Computed values

Compound	Space group	System	Method	Remark	Result
TiSi	#62	F trapped at a vacancy of Si, F adjacent to 3 Ti	RPBE on rescaled r2SCAN geometries	not checked against measurements	vacancy trapping energy of interstitial fluorine neglecting zero-point energy (positive when trapping is favorable) 3.33 eV; F–vacancy binding energy (relative to interstitial F, positive for attraction, with r2SCAN ZPE correction) 3.35 eV
clean TiN(100)	-	reaction MoCl5 → MoCl4* + Cl* at a full inhibitor layer of methanethiol (bound by MeSH → CH3S* + ½ H2; 6.2 per nm²), 1.78 nm² surface unit cell, gas-phase pressure of 10 Pa	transition-state theory on optB88-vdW//r2SCAN+rVV10	not checked against measurements; from a constrained structure, not a true saddle; its electronic state is in doubt; the adsorbed precursor is ionized, so this holds only at about one per cell; the rate leaves out the wait in a deeper state, so may be far too fast; the top may be a constrained point on the way into the layer; with estimated vibrations	Arrhenius Ea of the reaction from the adsorbed state at 400 °C 0.37 eV; log10 of the rate constant from the adsorbed state in s⁻¹ at 400 °C 9.4; log10 of the forward rate per site in s⁻¹ at 400 °C, ignoring the reverse reaction 4.1
gaseous PH2(OiPr)	-	name: isopropoxyphosphine	PBE0-D3(BJ)//ωB97X-D3(BJ)	not checked against measurements	vertical ionisation energy (VIE) 9.56 eV; adiabatic ionisation energy 8.43 eV
amorphous Ga2O3	-	Ga atom (neighbours O at 1.79, 1.81, 1.81 and 1.97 Å; nearest metal Ga at 2.84 Å; 2.7 Å from the defect) at interstitial H (charge 0; as unbonded H; nearest metals Ga at 2.4 Å, Ga at 2.7 Å, Ga at 2.8 Å, Ga at 2.9 Å and Ga at 3.0 Å)	HSE06 on r2SCAN geometries	a learned potential made the glass; this method's Ga and In couplings were 30 to 70% too small in two measured radicals; the isotropic part lacks core polarization; this form is never the stable one in HSE06	Fermi contact term of the ⁶⁹Ga nucleus -21.4 MHz; smallest-magnitude principal component of the ⁶⁹Ga HFC tensor -20.8 MHz; ⁶⁹Ga hyperfine tensor eigenvalue of second-largest magnitude -21.4 MHz; principal value of A(⁶⁹Ga) with the largest magnitude -22.0 MHz